PBE gives a (010) slab of monoclinic hafnium oxide (thickness t = 5.2 Å) an IP of 3.8 eV.